Calculated properties

rev-vdW-DF2 run on (101)-oriented alpha-cristobalite SiO2 with 4.9 Q3 Si-OH surface sites per nm², band of the bend of OH bonded to Si (mixed with the Si-O stretch of OH bonded to Si; the higher in wavenumber of 2 such; one mode per cell) at the reacting site before the step O-SiH2I* + H2O → O-SiH2(OH)* + HI (earlier: SiH2I2 binds at O-H and loses I as HI), slab model with a cell area of 1.6 nm² (remark: such values missed their lab check in r2SCAN+rVV10) finished: harmonic frequency ω = 884 cm^-1
ωB97M-V//ωB97X-D3(BJ) run on the gas-phase protolysis GeCl(OCH3)3 + CH3OH → Ge(OCH3)4 + HCl (remark: this method missed its lab check on activation energies) finished: enthalpy barrier at 298 K with respect to the free reactants on the singlet potential energy surface = 47.4 kJ/mol
r2SCAN-D4//ωB97X-D3(BJ) run on reactant-side complex (gas-phase protolysis, MoO2Br2 + CH3SH → MoO2(CH3S)Br + HBr), multiplicity = 1 (remark: not checked against measurements) finished: ΔH_298 with respect to the isolated reactants = -32.3 kJ/mol
dielectric-dependent r2SCAN hybrid on r2SCAN geometries run on GaAs (F-43m), Bi on As's site at the perfect screw dislocation, Burgers vector 1/2⟨110⟩, line along ⟨110⟩, core structure: glide set, reconstructed with a double period, one defect per 16.0 Å of line (remark: the same calculation in r2SCAN missed its lab check in Si) finished: defect–dislocation interaction energy at defect charge q = 0, with attraction counted as positive = 0.53 eV
optB88-vdW//rev-vdW-DF2 run on MoF6* on Si-terminated tetragonal MoSi2(112) with F* preadsorbed at 14.5 nm⁻², periodic surface cell of 1.24 square nanometres (remark: the same calculation in rev-vdW-DF2 missed its lab check on clean surfaces; the surface itself rearranges; the layer rearranges into a lower form than its reference; it may split as it lands; a ligand has nearly left the adsorbed molecule; the layer has a lower arrangement that the search missed; may include a further rebuilding of the surface) finished: change in adsorbate binding energy from the clean surface (positive = weakened, negative = strengthened) = 1.89 eV
PBEsol on HSE06 geometries run on Si, substitutional Se atom complexed with a substitutional Sb atom, charge 0, spin 1/2, about C3v symmetry, nucleus: Sb with 3 Si at 2.54 to 2.55 Å, part of the defect, 3.94 Å from the atom with the most spin (remark: probably depends on the cell's size) finished: ¹²¹Sb NQCC = 177 MHz, atomic spin population (Voronoi partitioning) = 0.008 electrons
PBEsol on HSE06 geometries run on α-Al2O3, Ga substituting for Al complexed with Ga substituting for Al, charge +1, spin 1/2, about C1 symmetry, nucleus: Al with 6 O at 1.84 to 1.96 Å, 1.91 Å from the atom with the most spin finished: ²⁷Al CQ = -2.13 MHz, atomic spin population (Voronoi partitioning) = -0.003 electrons
B3LYP-D4/C-PCM run on breaking of the Sc-O bond in a cluster model of Sc2O3, Sc(OH)F(H2O)-OSc(OH)2(H2O), on reaction with OH⁻ in the aqueous phase, hydrolytic pathway, 1 M etchant, 3 added explicit waters (remark: this method missed its lab check; the metal has fewer neighbors than in many solids, so may react far more easily than its film; the metal may hold too few waters; ωB97M-V's barriers on metals are below measured ones; forms with a further bridge, which can be much lower, were left out) finished: free-energy increase ΔG at 25 °C between the two states identified by ωB97M-V as setting the barrier = 36.7 kJ/mol
r2SCAN ΔSCF on r2SCAN+rVV10 geometries run on hydroxylated monoclinic HfO2(-111), with 2.3 terminal OH and 2.3 bridging OH per nm², surface Hf atom (bonded to 6 O, and to N of the adsorbate; 1.8 Å below the adsorbate-free surface's top heavy atom; one of 2 alike) beside the adsorbed product of the step O-H* + Sn(NMe2)4 → O-Sn(NMe2)3* + HNMe2, coverage 0.76 per nm² (remark: its lab check passed, but had no case like this; its calibration, in a metal, may not carry over; the product may have lower forms; less sure, as electrons probably drifted into a level that the hole pulls down; less sure for a transition metal in a compound) finished: Hf 4f7/2 binding energy (referenced to the vacuum level of the adsorbate-free surface, calibrated to one measured line) = 21.39 eV
rev-vdW-DF2 run on clean Ru(0001) surface, band of the rock of CH2 bonded to C and Ru (mixed with the bend of CH bonded to two C, Pt and Ru; twist of CH2 bonded to C and Ru; the higher in wavenumber of 2 such; one mode per cell) at the reacting site after the step Pt(MeCp)Me3 → C9H15Pt* + H* (Pt(MeCp)Me3 dissociates at a C-H bond of the ring's methyl), slab model with a cell area of 1.0 nm² (remark: not checked against measurements; the product may have lower forms) finished: IR band intensity per simulation cell (electric field along the surface normal) = 0.0 km/mol
RPBE//rev-vdW-DF2 run on SiH3N(CH3)2 on Si-terminated NbSi2(10-12) with 9.1 Cl atoms per nm² preadsorbed, periodic surface cell of 1.53 square nanometres (remark: the same calculation in rev-vdW-DF2 missed its lab check on clean surfaces; the surface itself rearranges; an adsorbed state may be short-lived; it may split as it lands; the layer has a lower arrangement that the search missed; the search may have missed a lower arrangement of the layer; may include a further rebuilding of the surface; it binds differently on the clean surface) finished: change in adsorbate binding energy from the clean surface (positive = weakened, negative = strengthened) = 0.85 eV
HSE06 run on cubic Al3GaP4 (P-43m, No. 215), Bi substituting for Ga, ordered phase of the alloy finished: highest thermodynamically stable charge state = 2 e, minimum stable charge q_min = 0.00 e
HISS + one-dimensional multiphonon theory with HSE06 coupling run on 4H-SiC (P63mc), S on C's site next to interstitial N, on the hexagonal site of C, net spin 1 μB at charge 0 and 0 μB at charge -1, in a metastable form at charge -1 (remark: one charge is never the lowest (negative U); such values missed their lab check badly, and real capture can be far faster) finished: direct multiphonon electron capture cross-section at 300 K, charge state 0 = 6.8e-15 cm²
r2SCAN on HSE06 geometries run on monoclinic ZrO2 (P21/c), Ir on Zr's site, charge +1, spin 1, about C1 symmetry, nucleus: Zr with 7 O at 2.04 to 2.39 Å, 3.37 Å from the atom with the most spin (remark: not checked against measurements; the ground state is unsure) finished: quadrupole interaction constant eQV_zz/h for zirconium-91 = -28.4 MHz
harmonic transition-state theory on RPBE//rev-vdW-DF2 run on elementary step (CH3)3CNH2* → CH3C(CH2)(CH3)NH2* + H* on Mo(110) precovered with 2.3 cyclopentadienyl groups per nm², periodic surface cell of 1.75 square nanometres (remark: any barrier to entering the layer is left out; may be too fast, as any rise to the separated fragments isn't counted) finished: log10 of the reactive sticking coefficient at 300 °C, neglecting site blocking by the layer = -17.1
ωB97M-V/SMD//B3LYP-D4 run on cleavage of the Si–H bond in Si(SiH3)3-H (Si cluster model) by aqueous HF2⁻, extra explicit waters: 4, etchant: 1 M, mechanism: associative (remark: this method missed its lab check) finished: G(reactant complex) − G(separated reactants) at 25 °C = 28.5 kJ/mol, relative Gibbs free energy of TS1 (Si-F bond forming and 2 H transfers, 25 °C, separated reactants set to zero) = 70.8 kJ/mol, ΔG(separated reactants → intermediate adduct) at 25 °C = 65.0 kJ/mol, Gibbs free energy of TS2 (Si–H bond cleavage with H transfer) relative to the separated reactants at 25 °C = 87.8 kJ/mol, ΔG of the product complex vs. separated reactants (25 °C) = -31.2 kJ/mol